Simulation summary

Within DFT (r2SCAN), the (110) surface plane of Mn₂NbZr (Fm3̄m) (6.5 Å film) is found to have an electron work function of 4.16 eV. A Zr dopant on a Ti site (ZrTi) in CuCo₃TaTi (R3m) (1 in 4) was studied in PET-OMAD-S (machine-learned potential), where its energy of substitution equals 0.04 eV. Cr3Si-type SnMo₃ was studied in DFT (PBEsol), where its mean density of states in a window of roughly ±0.4 eV centred on EF equals 0.578 states/eV per atom. Within DFT (PBEsol), the (110) surface of HfO2 (C2/m) (8.9 Å film) is found to have an E_vac − E_VBM of 7.19 eV.